SnGeS2Se2 (space group P2_1/m, No. 11), two-dimensional crystal, 4-layer slab | rVV10 (remark: doubtful: the cell may not be fully relaxed) | ionization potential (IP): 5.97 eV